At the DFT-r2SCAN level, Zn2Rh3Ta (P4/mmm) shows a CIELAB lightness L* of 74, a CIELAB a* of 1, a colour coordinate b* of 0.00 and a C*ab of 1.
According to DFT-r2SCAN, AlIn2Hf6 (P-62m) has a CIELAB lightness L* of 77, a CIELAB a* of -3, a colour coordinate b* of 15 and a C*ab of 15.
According to DFT-r2SCAN, Hf4Mg2CN (P-3m1) has a CIELAB lightness L* of 75, a CIELAB a* of 5, a colour coordinate b* of 7 and a C*ab of 8.
At the DFT-r2SCAN level, NbW4Cr (P4/mmm) shows a CIELAB lightness L* of 81, a CIELAB a* of -1, a colour coordinate b* of 1 and a C*ab of 1.
At the DFT-r2SCAN level, Cu8Zn2Ga (C2/m) shows a CIELAB lightness L* of 88, a CIELAB a* of 9, a colour coordinate b* of 22 and a C*ab of 24.
At the DFT-r2SCAN level, Dy2CoGa8 (P4/mmm) shows a CIELAB lightness L* of 83, a CIELAB a* of 1, a colour coordinate b* of 1 and a C*ab of 2.
According to DFT-r2SCAN, Sn2Ti4N (Pbam) has a CIELAB lightness L* of 76, a CIELAB a* of 0.00, a colour coordinate b* of 4 and a C*ab of 4.
According to DFT-r2SCAN, LiMg3Rh2 (P-3m1) has a CIELAB lightness L* of 82, a CIELAB a* of 0.00, a colour coordinate b* of 9 and a C*ab of 9.
According to DFT-r2SCAN, PdNiLaSbAs (P4/nmm) has a CIELAB lightness L* of 74, a CIELAB a* of 0.00, a colour coordinate b* of 3 and a C*ab of 3.
According to DFT-r2SCAN, AlTa2TiC2 (P63/mmc) has a CIELAB lightness L* of 77, a CIELAB a* of 0.00, a colour coordinate b* of 4 and a C*ab of 4.
At the DFT-r2SCAN level, Ti4Mo3Ga (Pmmm) shows a CIELAB lightness L* of 81, a CIELAB a* of 0.00, a colour coordinate b* of 4 and a C*ab of 4.
According to DFT-r2SCAN, Ir2MoNb (P4/mmm) has a CIELAB lightness L* of 81, a CIELAB a* of -1, a colour coordinate b* of -1 and a C*ab of 1.
At the DFT-r2SCAN level, ordered Hf0.75Zr0.25N (P63/mmc) shows a CIELAB lightness L* of 88, a CIELAB a* of 0.00, a colour coordinate b* of 6 and a C*ab of 6.
At the DFT-r2SCAN level, La3AuZn2 (P4/mmm) shows a CIELAB lightness L* of 83, a CIELAB a* of -4, a colour coordinate b* of 2 and a C*ab of 5.
According to DFT-r2SCAN, Pt4Pd3Ti (I4/mmm) has a CIELAB lightness L* of 86, a CIELAB a* of 1, a colour coordinate b* of 4 and a C*ab of 4.
At the DFT-r2SCAN level, Cu2Zr2P3 (C2/m) shows a CIELAB lightness L* of 74, a CIELAB a* of 0.00, a colour coordinate b* of 1 and a C*ab of 2.
At the r²SCAN+rVV10 level, SnY6Te3Se2 (C2/m) shows a CIELAB lightness L* of 61, a CIELAB a* of -3, a colour coordinate b* of 0.00 and a C*ab of 3.
According to DFT-r2SCAN, PdCeAs (P63/mmc) has a CIELAB lightness L* of 74, a CIELAB a* of 3, a colour coordinate b* of 8 and a C*ab of 9.
According to DFT-r2SCAN, Ni6Si2B (P-62m) has a CIELAB lightness L* of 77, a CIELAB a* of -1, a colour coordinate b* of 4 and a C*ab of 4.
According to r²SCAN+rVV10, La8As3NSe4 (R-3m) has a CIELAB lightness L* of 54, a CIELAB a* of -9, a colour coordinate b* of -7 and a C*ab of 11.
At the DFT-r2SCAN level, Ir6Ru2Ni (C2/m) shows a CIELAB lightness L* of 89, a CIELAB a* of 1, a colour coordinate b* of 1 and a C*ab of 1.
According to DFT-r2SCAN, Pt3La3Si7 (Amm2) has a CIELAB lightness L* of 77, a CIELAB a* of 0.00, a colour coordinate b* of 2 and a C*ab of 2.
According to DFT-r2SCAN, In4Ag2Sc (P4/mmm) has a CIELAB lightness L* of 82, a CIELAB a* of 1, a colour coordinate b* of 1 and a C*ab of 1.
According to DFT-r2SCAN, Ag2Pd4Ba3 (C2/m) has a CIELAB lightness L* of 74, a CIELAB a* of -1, a colour coordinate b* of 4 and a C*ab of 4.
According to DFT-r2SCAN, Ag4Mg2Ba3 (C2/m) has a CIELAB lightness L* of 85, a CIELAB a* of -2, a colour coordinate b* of 10 and a C*ab of 10.
According to DFT-r2SCAN, Ga3RhScY2Si2 (Amm2) has a CIELAB lightness L* of 75, a CIELAB a* of 4, a colour coordinate b* of -4 and a C*ab of 6.
According to DFT-r2SCAN, PdNi4Nb (F-43m) has a CIELAB lightness L* of 82, a CIELAB a* of 2, a colour coordinate b* of -2 and a C*ab of 3.
According to DFT-r2SCAN, AgMnLa2C (P4/mmm) has a CIELAB lightness L* of 74, a CIELAB a* of -4, a colour coordinate b* of 6 and a C*ab of 7.
According to DFT-r2SCAN, YLa5S6 (C2/m) has a CIELAB lightness L* of 67, a CIELAB a* of 23, a colour coordinate b* of 17 and a C*ab of 29.
At the DFT-r2SCAN level, Fe4Co (I4/m) shows a CIELAB lightness L* of 77, a CIELAB a* of 1, a colour coordinate b* of 1 and a C*ab of 2.
At the r²SCAN+rVV10 level, LaGeSb (Cmcm) shows a CIELAB lightness L* of 74, a CIELAB a* of 1, a colour coordinate b* of 2 and a C*ab of 2.
According to DFT-r2SCAN, Rh4SrB4 (P42/n) has a CIELAB lightness L* of 75, a CIELAB a* of 0.00, a colour coordinate b* of 0.00 and a C*ab of 1.